DFT results

crystal, system, method, remark, minimum bond distance r_min(Si–Ni) [angstrom], maximum bond distance r_max(Si–Ni) [angstrom], Si–Si bond length [angstrom], surface–adsorbate Si–S bond length [angstrom]
"bare NiSi (010) substrate (Pnma axes, b < a, c)", "surface Si atom (bonded to 4 Ni and Si, and to S of the adsorbate; 0.1 Å above the adsorbate-free surface's top heavy atom; one of 2 alike) beside intact adsorbed SF4, areal coverage of 0.89 per square nanometer", r2SCAN+rVV10, "the thin slab distorts; the surface is metastable, as it has a lower form; at best metastable, as a reacted form is lower", 2.28, 2.39, 2.48, 2.48